DFT results

Crystal  Symmetry  Case  Functional  Result
V6Ag3C4  P-31m  (0001)-oriented surface  r2SCAN meta-GGA  surface energy σ 0.96 J/m2
Ti2CuHg2  I4/mmm  -  r²SCAN+rVV10  largest local moment 0.89 Bohr magnetons; magnetic polarization J 0.32 T; magnitude of the spin polarisation of the Fermi-level density of states 26 %; FM stabilisation energy against the most favourable competing order 6 meV per magnetic atom
Ca3Al2Ge3O12 garnet  -  -  r2SCAN meta-GGA  ΔEf -2.78 eV atom⁻¹
BaYPt4  F-43m  -  r2SCAN meta-GGA  elastic shear modulus 46 GPa; E-modulus 125 GPa
Ra2Hf2Si3O12  P213  treated as non-magnetic  r2SCAN meta-GGA  density ρ 6.49 g cm⁻³; cohesion energy 6.74 eV atom⁻¹
Fe5Co6Si  Immm  -  r2SCAN meta-GGA  elastic shear modulus 120 GPa; E-modulus 300 GPa
2H-BaNiO3  P63/mmc  -  r²SCAN+rVV10  mean specific surface energy of the Wulff polyhedron 1.11 J/m2; dominant facet family's share of the equilibrium crystal shape (ECS) area 66 %; equilibrium morphology flatness 1; elongation ratio of the Wulff shape 2.24; Wulff shape sphericity Ψ 0.87; formation energy ΔEf for a 5 nm crystallite -1.901 eV atom⁻¹
Lu7CmMo12O48  P1  -  r2SCAN meta-GGA  ΔEf -2.69 eV atom⁻¹
Ga23Si2As12P11  P3m1  -  HSE06 hybrid DFT  calculated electronic band gap Eg with SOC included 0.74 eV; density ρ 4.63 g cm⁻³; energy above the convex hull of competing phases 37 meV per atom
Sm3Er2Pt2Pb  I-42m  (103) surface  r2SCAN meta-GGA  surface energy σ 1.06 J/m2
Ru8B3  P63/mmc  -  r2SCAN meta-GGA  net magnetization 0.00 μB/atom
Au2SiS3  P-1  -  r²SCAN+rVV10  ΔEf -0.34 eV atom⁻¹